According to HSE06 at r²SCAN's lattice, hydrogen at an interstitial site adjacent to a titanium dopant on a hafnium site (H_i–Ti_Hf) in ferroelectric orthorhombic hafnium oxide (charge state 0, C1 symmetry) has a bond length H-O (at the defect) of 0.967 Å and a distance H···O (to the nearest acceptor that the defect's H faces) of 2.067 Å.